First-principles data

r²SCAN gives O bound to the Ta vacancy in trigonal ditantalum carbide [P-3m1] (O at Ta vacancy, 5 Ta and 1 C neighbours, host C displaced off lattice sites, vacancy formation included, O from H2O releasing H2, elemental Ta reference) (remark: not checked against measurements) a solution energy without ZPE correction of 4.17 eV and an E_sol (with ZPE) of 3.95 eV.
binary-encounter-Bethe (BEB) theory on G0W0 levels//ωB97X-D3(BJ) gives gaseous Si(OH)2(OEt) (name: ethoxodihydroxosilicon) (remark: not checked against measurements) an electron ionization (EI) cross-section peak energy of 82 eV.
LDA predicts that a parallel bilayer of CdI2-type ZnCl2 on HfS2 sliding from AbC AbC to AbC BcA stacking (registry given bottom first, anions in caps, strained to a shared lattice constant a) (remark: not checked against measurements) has a lattice parameter of 3.525 angstrom, a change in the electrostatic potential discontinuity, top-side minus bottom-side vacuum of -55.0 mV, a switchable 2D polarisation (half the magnitude of the change in vertical dipole per unit area) of 0.243 pC/m, a sliding barrier out of AbC AbC stacking of 17.38 meV per unit cell, a sliding barrier per unit area out of AbC AbC stacking of 1.616 meV/Å^2 and a sliding energy barrier from AbC BcA stacking of 4.75 meV per unit cell.
r2SCAN+rVV10 predicts that the band of the O-H stretch of hydrogen-bonded OH bonded to Si (the higher in wavenumber of 2 such; one mode per cell) at the reacting site after the step O-Hf(C5H5)(NMe2)2* → O-HfH(C5H5)(NMe2)* + MeN=CH2 (earlier: HfCp(NMe2)3 binds at O-H and loses NMe2 as HNMe2) on Q³ α-cristobalite SiO2(101) surface (4.9 SiOH nm⁻²) (A_cell = 1.6 nm²) (remark: not checked against measurements; the product may have lower forms) has an IR intensity per cell with the field normal to the surface of 230 km/mol.
r2SCAN+rVV10 gives the reaction SiH4 → SiH3* + H* (dissociative adsorption) on bare α-Al2O3(0001) (1.37 nm² cell) (remark: not checked against measurements; other bonds change too) a reaction energy ΔE_r with respect to the isolated reactants of -2.13 eV.
HSE06 on r2SCAN geometries gives an In atom (bonded to 5 O; 2.67 Å from the defect) at interstitial H (charge -1; as a hydroxyl; nearest metals In at 2.3 Å, Zn at 2.4 Å, In at 2.5 Å, In at 2.7 Å and In at 2.9 Å) in amorphous indium gallium zinc oxide with an atomic ratio of In:Ga:Zn = 10:1:1 (remark: such values missed their lab check, which had only other elements; a learned potential made the glass; it may ionize in a larger cell; metals trap two of the electrons, and in HSE06 such forms are almost never as stable as charge +1; includes a lasting rearrangement of the glass) a ¹¹⁵In C_Q of 159 MHz.
HSE06 predicts that In on C's site in C [Fd-3m] (net spin 2 μB at charge +1 and 1 μB at charge 0) (remark: such energies were too low in their lab check) has a photon energy of vertical emission on electron capture at charge +1, if radiative of 4.39 eV and a vertical excitation energy from the VBM to the defect level, initial charge state +1 of 0.90 eV.
r2SCAN ΔSCF on r2SCAN+rVV10 geometries predicts that a surface Co atom (bonded to 7 Si, and to Cl of the adsorbate; 0.5 Å below the adsorbate-free surface's top heavy atom; one of 2 alike) beside intact adsorbed MoCl5 on clean Si-Co-Si trilayer-terminated CoSi2(111) (at a coverage of 0.91/nm²) (remark: its lab check passed, but had no case like this; at best metastable, as a reacted form is lower) has a Co 2p3/2 binding energy shift relative to the substrate peak of -0.28 eV, an initial-state contribution to the substrate-referenced cobalt 2p3/2 binding-energy shift of -0.10 eV and a relaxation contribution to the Co 2p3/2 chemical shift with respect to the substrate peak of -0.18 eV.
HSE06 predicts that the Si–Sb complex (Si_i–Sb_Si) in diamond cubic elemental silicon (spin moment 0 μB at q = +1, 1 μB at q = 0, metastable structure at q = +1 and 0) has a (1+/0) CTL above the VBM of 0.91 eV and a (1+/0) CTL below the CBM of 0.23 eV.
rev-vdW-DF2 gives the reaction CH2OH* → HCHO* + H* on N-terminated ε-TaN(10-11) a d(O–H) at the transition state for the bond being cleaved of 1.21 angstrom, a magnitude of the imaginary frequency at the transition state in the rigid-slab approximation of 1279 cm^-1, a q_Bader(ads) at the TS of -0.46 e and a zero-point energy contribution to the forward activation barrier of -0.12 eV.
r²SCAN gives a pair of hydrogen and oxygen interstitials in cubic niobium metal [Im-3m] (108-site supercell, H–O distance 2.59 Å, 2 shared host neighbors, H coordinated by 4 Nb and O by 6 Nb) (remark: not checked against measurements) a binding energy (positive for attraction) of -0.063 eV.
HSE06 on r2SCAN geometries predicts that Si (Fd-3m) doped with 0.781 at.% substitutional Pb (3.9×10²⁰ cm⁻³) (periodic dopants in charge state q = 0, undoped lattice parameters from r2SCAN, w/o SOC) (remark: this method missed its lab check) has a calculated ΔE_g on doping (host-like band edges) of -0.046 eV.
HSE06 on r2SCAN geometries gives an O atom (bonded to 1 In, 1 Ga and 1 Zn; 2.69 Å from the defect) at interstitial H (charge -1; as H on metal; nearest metals Zn at 1.7 Å, Zn at 1.9 Å, Zn at 2.5 Å, Zn at 2.8 Å and Zn at 3.1 Å) in amorphous indium gallium zinc oxide with an atomic ratio of In:Ga:Zn = 2:1:3 (remark: such values missed their lab check; a learned potential made the glass; usually not the lowest form at this charge; includes a lasting rearrangement of the glass) a ¹⁷O QCC (C_Q) of 4.49 MHz.
r2SCAN+rVV10 predicts that an unsupported (010) nanosheet comprising 6 cationic layers of orthorhombic Pca21-HfO2 (polar axis ∥ c, biaxial strain ε = +3%, uncapped) (remark: not checked against measurements; it may have no barrier to the lower form; only metastable) has an energy relative to the most stable structure found for this film of 70 meV per cation.
r2SCAN+rVV10 predicts that a single Sn adatom on clean NiSi(010) (Pnma setting with b as the shortest axis) (remark: this method missed its lab check on metal adatoms; probably depends on the cell's size; the thin slab distorts; the surface is metastable, as it has a lower form) has an E_b of the adatom relative to the free atom (negative = bound) of -4.389 eV.
ωB97M-V/SMD//B3LYP-D4 predicts that wet cleavage of the Si-O bond of Si(CH2NH2)(OH)2-OSiH3 by water, no added acid or base (cluster model of a low-k film or silane monolayer) (associative mechanism, in pure water, 3 extra water molecules treated explicitly) (remark: this method missed its lab check; the change with temperature is unreliable) has an overall free-energy barrier ΔG‡ (80 °C, largest climb from the reactants or any earlier minimum) of 60.1 kJ mol⁻¹, a common logarithm of the transition-state theory (TST) rate per bond per second in pure water at 80 °C of 4.0, an overall free-energy barrier ΔG‡ (160 °C, largest climb from the reactants or any earlier minimum) of 74.7 kJ mol⁻¹ and a common logarithm of the transition-state theory (TST) rate per bond per second in pure water at 160 °C of 3.9.
B3LYP-D4/C-PCM gives the first transition state in the aqueous cleavage of the Si-H bond of Si(SiH3)3-H (a cluster model of silicon) by OH⁻ (4 further explicit waters, etchant at 1 mol/L, associative path; at this point: Si-O forms) a r(Si–H_leaving) of 1.550 angstrom, a magnitude of the imaginary frequency ν‡ of 110 cm^-1, a length of the partially formed Si-O bond of 2.259 angstrom and a ∠(forming bond, bond to LG) of 178 deg.
HSE06 predicts that Hf-site Au (AuHf) in hafnium zirconate [Pc] (polar orthorhombic phase, Hf and Zr in alternate (001) planes, charge 0, spin 1/2, about C1 symmetry, nucleus: Hf with 7 O at 2.05 to 2.25 Å, 4.56 Å from the atom with the most spin) (remark: hardly checked against measurements for such a metal; the isotropic part lacks core polarization) has a hafnium-177 hyperfine interaction tensor eigenvalue closest to zero of -1.35 MHz, an intermediate-magnitude principal value of the ¹⁷⁷Hf hyperfine tensor of -2.52 MHz and a largest-magnitude principal value of the ¹⁷⁷Hf hyperfine tensor of -2.59 MHz.
r²SCAN predicts that a Ga atom (bonded to 4 O; 3.09 Å from the defect) at an O vacancy holding one H (charge -1; as H on metal; the missing O was bonded to 3 Ga; nearest metals Ga at 1.6 Å, In at 2.2 Å, Ga at 2.3 Å, Ga at 2.9 Å and Ga at 3.4 Å) in amorphous InGaO_x (In/Ga = 1/2) (remark: not checked against measurements; a learned potential made the glass; metals trap two of the electrons, and in HSE06 such forms are almost never as stable as charge +1; without the cell's charged background, about 0.2 eV higher per unit of positive charge; with the core hole its sign may differ) has an initial-state ΔBE(Ga 1s) vs. the Ga mean in the defect-free film of -0.37 eV and a Ga 1s binding energy shift without final-state effects, relative to the same atom in the absence of the defect of -0.19 eV.
r²SCAN gives vacancy-mediated Fe diffusion in hexagonal tantalum aluminum carbide (Ta2AlC) [P63/mmc] (on the Al sublattice, in a pair with one Al vacancy) a q_Bader(Fe) at the transition state of -0.44 e, a local magnetic moment on Fe in the transition state of 3.04 μB, a V_rel (saddle point) of 0.1 Å^3, a d_min(Fe-Al) at the TS of 2.50 angstrom and a d_min(Fe-Ta) at the TS of 2.60 angstrom.
r²SCAN gives Ir on Hf's site in HfB2 [P6/mmm] (remark: not checked against measurements; may not be converged with the cell's size) a solution energy of Ir relative to bulk Ir and bulk Hf of 5.61 eV.
r2SCAN ΔSCF on r2SCAN+rVV10 geometries predicts that a P atom (bonded to 3 Cl, and to Ru of the surface) of intact adsorbed PCl3 on clean Ru(0001) (at a coverage of 0.99/nm²) (remark: its lab check passed, but had no case like this; at best metastable, as a reacted form is lower) has a P 2p3/2 core-level binding energy relative to E_F (calibrated against one experimental peak) of 131.34 eV.
r2SCAN on r2SCAN+rVV10 geometries predicts that a freestanding (101)-oriented tetragonal Hf0.5Zr0.5O2 (P42/nmc) thin film with a thickness of 6 cation layers (indexed on a 3.6 × 3.6 × 5.2 Å cell, Hf and Zr in alternate planes, with 2 H2O taken up on each face, doped with 2 Y for Hf and 1 O vacancy per 45 Å² cell, dopants in the second cation layer at the face with the higher vacuum level before doping) (remark: the same calculation in r2SCAN+rVV10 missed its lab check) has a segregation energy of Y dopants from mid-film sites (negative if energetically favourable) of -0.089 eV per Y.
LAK on r2SCAN geometries predicts that an H atom (of a hydroxyl; nearest O at 0.991 and 1.77 Å; its O has Zn at 1.94 Å (which has 4 O), Zn at 1.99 Å (5 O), Zn at 2.07 Å (5 O)) at interstitial H (charge +1; as a hydroxyl; nearest metals Zn at 2.3 Å, Zn at 2.4 Å, Zn at 2.5 Å, Ga at 2.8 Å and Zn at 2.8 Å) in amorphous indium gallium zinc oxide with an atomic ratio of In:Ga:Zn = 1:3:6 (remark: such values missed their lab check, which had only other elements; a learned potential made the glass) has a ²H quadrupole coupling constant C_Q of 0.213 MHz and an asymmetry parameter η of the electric field gradient tensor of 0.05.
PBEsol gives the band of the bend of OH bonded to two In (one mode per cell) at the reacting site before the step O-H* + MoO2Cl2 → O-MoO2Cl* + HCl on hydroxyl-bearing (111) face of In2O3 (bixbyite structure) with 3.4 OH per nm² in bridging sites (A_cell = 1.8 nm²) (remark: not checked against measurements) an IR intensity per cell with the field normal to the surface of 0.2 km/mol.
PW6B95-D3(BJ)//ωB97X-D3(BJ) gives the gas-phase oxidative addition of SiH2Cl2 to IrCl(CO)3 to form IrH(SiHCl2)Cl(CO)3 (remark: the same calculation in ωB97M-V missed its lab check on transition metals' reaction enthalpies) a heat of reaction ΔH at 298 K of -59.1 kJ mol⁻¹.
rev-vdW-DF2 predicts that HF* dissociation to F* + H* on Si-terminated tetragonal MoSi2(112) at a preadsorbed F density of 9.7 nm⁻² (lateral cell area: 1.24 nm²) (remark: not checked against measurements; the surface itself rearranges; may include a further rebuilding of the surface) has a reaction energy relative to isolated adsorbed species, without coadsorbate interactions of -0.71 eV.
RPBE//rev-vdW-DF2 gives the reaction Ir(MeCp)(chd)* → Ir(chd)* + (MeCp)* on Ir(211) precovered with 7.7 CO per nm² (1.82 nm² cell, chd: 1,3-cyclohexadiene) (remark: an adsorbate's ring lies on the surface, and has nearly left its metal; the reactant is unbound in this method, so this means little) a reaction barrier measured from the adsorbed reactant of 0.16 eV.
PBEsol gives randomly distributed Ni_Si substitutional defects in cubic trinickel silicide [Pm-3m] (starting from ferromagnetic order, with defects on 23% of silicon positions, or 5.8 out of 100 sites in the crystal) an RMS atomic displacement from lattice sites of 0.02 angstrom and a peak principal strain w.r.t. the perfect crystal of equal volume, any cell, error up to 2 percentage points of 0.1 %.
ωB97M-V//ωB97X-D3(BJ) predicts that gaseous GaMe2(PH3)⁻ (in loosely held pieces, anion of: dimethyl(phosphine)gallium) has a spin degeneracy of the electronic ground state of 1.
r2SCAN+rVV10 gives tetragonal (P4mm) PbTiO3(001) sandwiched between RuO2-terminated SrRuO3(001) electrodes under short-circuit conditions (17 cation planes thick, ending in PbO, cubic perovskite SrRuO3 strained to fit the film, abrupt single-domain model, with La in place of all the outermost cations at its top interface, polarized away from the top interface, reached by spontaneous reversal from the opposite polarity, at the interface that the polarization points toward) (remark: not checked against measurements; the film reconstructed here) a d_int (last cation plane of the film to first plane of the electrode) of 1.67 angstrom, a buckling of the interfacial electrode plane of 0.14 angstrom, a Q_Bader/A of the electrode's nearer half of -3.30 e/nm², a Bader atomic charge averaged over the film's outermost O atoms of -1.16 e and a Δz_max of the film's O beyond its outermost cations of -0.36 angstrom.
r²SCAN gives interstitial Sn (Sn_i) diffusion in hexagonal niobium diboride [P6/mmm] a local magnetic moment on Sn in the transition state of 0 μB, a V_rel (saddle point) of 36.3 Å^3, a d_min(Sn-B) at the TS of 2.37 angstrom and a d_min(Sn-Nb) at the TS of 2.59 angstrom.